Calculated properties

Q: What does DLPNO-CCSD(T)/CBS//B3LYP-D4 plus ωB97M-V/SMD solvation give for the aqueous oxidation of the Si-Ge bond of SiH3-GeH3 (a cluster model of SiGe) by ClO⁻ (3 further explicit waters, etchant at 1 mol/L, one-step oxidation) (remark: this method missed its lab check; the change with temperature is unreliable; only the oxidant's O transfer was searched, and its Cl transfer may be much faster; ωB97M-V's barriers for Ge and SiGe are far above those from measured etch rates)?
A: The log10 of the Eyring rate constant per bond (s⁻¹) at 80 °C and 1 M etchant is 2.6.

Q: What does PBEsol give for an isolated Zn adatom on Ir(100) (remark: the same calculation in r2SCAN+rVV10 missed its lab check on barriers)?
A: The minimum activation energy for surface diffusion by hopping is 0.740 eV.

Q: What does RPBE on r2SCAN geometries give for bismuth diffusion by exchange with a vacancy in Ni2Si (space group Pnma) (starting from Bi on Ni's site and a vacancy of Ni, whose lowest pair has Bi moved to Si's site, axes b < a < c) (remark: not checked against measurements; an upper bound; activation energies built on it missed their lab check)?
A: The migration barrier E_m (∥ [010]) is 1.76 eV, the upper-bound activation energy for migration in three dimensions is 1.86 eV and the highest saddle-point energy for solute jumps, relative to the most stable solute–vacancy pair is 0.94 eV.

Task: estimate the LDA on r2SCAN+rVV10 geometries result for a wurtzite-phase ZnO (0001) layer between two grounded Re (0001) contacts (8 cation planes thick, hcp Re strained to fit the film, single domain) (remark: not checked against measurements; an interface reacted; a band edge is near the Fermi level in r2SCAN+rVV10, so carriers may spill into the film).
Answer: out-of-plane electric field E_z inside the film (negative if antiparallel to P) 3.8 MV/cm

Task: estimate the optB88-vdW//rev-vdW-DF2 result for CH3C(CH)NCHCH* dissociation to CH3CCH* and CHCHN* on the mixed Ni/Si termination of NiSi(010) (b < a < c setting) (remark: the same calculation in rev-vdW-DF2 missed its lab check).
Answer: forward barrier E_a,fwd, referenced to the adsorbed reactant 1.19 eV

Q: What does r2SCAN give for an O atom (bonded to 3 Ga; 2.89 Å from the defect) at an O vacancy (charge 0; the missing O was bonded to 3 Ga; nearest metals Ga at 1.4 Å, Ga at 1.6 Å, Ga at 2.6 Å, Ga at 3.3 Å and Ga at 3.3 Å) in amorphous GaZnO_x (Ga/Zn = 5/1) (remark: not checked against measurements; a learned potential made the glass; includes a lasting rearrangement of the glass; with the core hole its sign may differ)?
A: The initial-state ΔBE(O 1s) vs. the O mean in the defect-free film is 0.50 eV and the O 1s BE shift (initial state only, same atom, defective minus pristine) is -0.34 eV.

Task: estimate the ωB97M-V/SMD//B3LYP-D4 result for the second intermediate in the aqueous oxidation of the Si-Si bond of SiF3-SiF3 (a cluster model of silicon) by H2O2 (3 further explicit waters, etchant at 1 mol/L, multistep oxidation; at this point: adduct).
Answer: Wiberg bond index of the Si–Si bond to the leaving group 0.81, IAO charge on the central Si atom 1.64 e, net atomic charge of the leaving Si from IAO population analysis 1.58 e and Si–O Wiberg index for the newly created bond 0.60

Task: estimate the HSE06 ΔSCF on r2SCAN+rVV10 geometries result for a C atom (in C12H14Y; bonded to 3 C and Y; one of 2 alike) of the adsorbed product of the step O-H* + Y(MeCp)3 → O-Y(MeCp)2* + MeCpH on low-cristobalite SiO2 (101) facet terminated by single silanols at 4.9/nm² (coverage 0.61 per nm²) (remark: its lab check passed, but had no case like this; the product may have lower forms).
Answer: C 1s binding energy (referenced to the vacuum level of the adsorbate-free surface, calibrated to one measured line) 289.53 eV

Q: What does r2SCAN + T-matrix and Boltzmann transport give for silicon-site strontium (SrSi) in zinc-blende Ge0.5Si0.5 (space group F-43m) (ordered model, neutral, Sr relaxed off the site, like an interstitial beside a vacancy) (remark: this method missed its lab check; rough, as its electronic state depends on the k-points; the real, disordered material conducts heat much less well; rough, as an atom is too loosely held to be harmonic; sensitive to a small gap between the defect's levels)?
A: The phononic thermal conductivity at 300 K with 1 × 10¹⁷ defects per cubic centimeter is 126 W/m-K, the 300 K lattice thermal conductivity at a defect density of 1E18 cm-3 is 116 W/m-K, the lattice heat conductivity for 1 × 10¹⁹ defects per cubic centimeter at 300 K is 74.0 W/m-K and the lattice thermal conductivity at 300 K for a defect concentration of 1 × 10²⁰ cm⁻³ is 26.7 W/m-K.

Task: estimate the DD-RSH-CAM result for zinc-site arsenic (AsZn) in ordered ZnSe0.25S0.75 (space group P-43m) (an ordered alloy) (remark: a charge may not be stable).
Answer: (+2/+3) charge transition level above the VBM 0.52 eV, (+2/+3) charge transition level below the CBM 3.19 eV, (+1/+2) charge transition level above the VBM 0.69 eV, (+1/+2) charge transition level below the CBM 3.02 eV, (−2/−1) charge transition level above the VBM 3.62 eV and (−2/−1) charge transition level below the CBM 0.08 eV

Task: estimate the r2SCAN+rVV10 result for one N2 molecule in TiO2 (amorphous) (at one cell's lowest site, centred 2.51 Å from the nearest atom of the undisturbed glass, closest contact N to O 2.66 Å, at rest) (remark: a learned potential made the glass).
Answer: QTAIM charge of the molecule -0.05 e, molecular bond length 1.113 Å, Δr_max of the host atoms 0.23 Å and E_strain (glass) 0.15 eV

Task: estimate the harmonic transition-state theory on RPBE//rev-vdW-DF2 result for the dissociation of adsorbed HCOOH into adsorbed CHOH and O on N(CH3)2-precovered Mo(110) (4.5 N(CH3)2 per nm²) (1.12 nm² cell) (remark: the layer rearranges into a higher form than its reference, and a lower one may exist).
Answer: common logarithm of the rate constant of the back reaction in s⁻¹ per site, at 300 °C and unit coverages -1.6